DFT results

At the PET-OMat-S (machine-learned potential) level, tetragonal AlGa₂Rh₃ (space group P4/mmm) (using the Co₃Ga₂Al cell parameters) shows a lowest optical phonon at the zone centre (negative if imaginary) of 132.2 cm⁻¹.
According to GGA-PBEsol, trigonal AlIn₃P₂Sb₂ (space group P3m1) (remark: without LO-TO splitting) has a highest zone-center phonon frequency of 396 cm⁻¹.
At the WC level, orthorhombic AlTi (space group Cmcm) shows a density of states within about 0.4 eV of the Fermi level of 0.858 states/eV per atom.
At the GGA-PBEsol level, tetragonal Bi₂CdCaK₂ (space group P4̄m2) (remark: without LO-TO splitting) shows a highest zone-center phonon frequency of 191 cm⁻¹.
According to HSE, rhombohedral SnSc₂As (space group R3̄m) has a volume of 22.6 Å³ per atom.
According to r²SCAN, orthorhombic MgSi (space group Cmcm) has a density of 2.341 g/cm³, a mean distance to the nearest neighbour of 2.569 Å, a lattice constant a of 4.090 Å, a lattice constant b of 9.971 Å, a lattice constant c of 3.645 Å and a mean distance from the Mg site to its 7 nearest neighbours of 2.873 Å.
At the rVV10 level, monoclinic SbS₂ (space group C2) shows a mean distance from the Sb site to its 3 nearest neighbours of 2.698 Å.
According to r²SCAN, trigonal Pt₂HfS₅Se (space group P3m1) (remark: doubtful: it includes the strain energy of another functional's geometry) has a formation energy of -0.91 eV per atom.
At the rVV10 level, ReTiMoS6 (space group P3m1) shows a lowest optical phonon at the zone centre (negative if imaginary) of 25.26 cm⁻¹.
At the GGA-PBEsol level, monoclinic NbTaAsN (space group Pc) shows a lowest optical phonon at the zone centre (negative if imaginary) of 117.1 cm⁻¹.
According to HSE, Ti2RhAl8 (space group P4/mmm) has a calculated band gap of 0.00 eV.
According to PET-OMAD-S (machine-learned potential), MgZn7SSe7 (space group P3m1) (remark: without LO-TO splitting) has a highest zone-center phonon frequency of 335 cm⁻¹.
According to r²SCAN+rVV10, tetragonal AlCuPd₂ (space group P4/mmm) has a resistivity times mean free path, ρλ (in the basal plane) of 21.86 10⁻¹⁶ Ω m² and a resistivity times mean free path, ρλ (along c) of 12.38 10⁻¹⁶ Ω m².
At the HSE level, monoclinic NbP₂ (space group C2/m) (under uniaxial strain of +3.6% in the [010] direction) shows an energy relative to the unstrained cell of 16.85 meV/atom and a uniaxial stress, positive in tension of 8.290 GPa.
According to GGA-PBEsol, triclinic OsSi₄P₄ (space group P1) (remark: without LO-TO splitting) has a highest zone-center phonon frequency of 520 cm⁻¹.
According to r²SCAN, tetragonal Ga₂Pd₃ (space group I4/mmm) (remark: without LO-TO splitting) has a highest zone-center phonon frequency of 202 cm⁻¹.